Simulation summary

compound  space group  method  remark  orientationally averaged effective hole mass (harmonic average) [m₀]
C<sub>10</sub>H<sub>4</sub>O<sub>2</sub>S<sub>4</sub>  P-1, No. 2  LDA  doubtful  3.553